First-principles data

BEEF-vdW on rev-vdW-DF2 geometries run on bare Cu(110), ordered monolayer of the thiol C10H5F17S (R-SH → RS* + ½ H2, R = 1H,1H,2H,2H-perfluorodecyl), 2.79 molecules per nm², 1 per cell (remark: not checked against measurements; without the metal adatoms that real thiolates bind; a thicker slab binds a little more weakly) finished: average reaction energy per adsorbate (uncoated surface and gas as reference, negative = favourable) = -1.98 eV
BEEF-vdW on rev-vdW-DF2 geometries run on bare RuAl(110), ordered monolayer of the thiol C18H38S (R-SH → RS* + ½ H2, R = octadecyl), 3.99 molecules per nm², 1 per cell (remark: not checked against measurements; r2SCAN+rVV10's magnetism here may be an artefact) finished: average reaction energy per adsorbate (uncoated surface and gas as reference, negative = favourable) = -2.94 eV, substrate workfunction (WF) before SAM deposition = 4.91 eV
r²SCAN+rVV10 on rev-vdW-DF2 geometries run on bare anatase TiO2(101), ordered monolayer of the sulfonic acid C10H5F17O3S (R-SO3H → RSO3* + H*, R = 1H,1H,2H,2H-perfluorodecyl, H* on a surface anion), 2.07 molecules per nm², 2 per cell (remark: not checked against measurements) finished: average reaction energy per adsorbate (uncoated surface and gas as reference, negative = favourable) = -2.79 eV